{"compound": "InAl3As3P", "space_group": "Cm", "method": "r²SCAN", "ΔE_mix vs. I-42m InAl3P4 and I-42m InAl3As4 [meV per atom]": 2.984}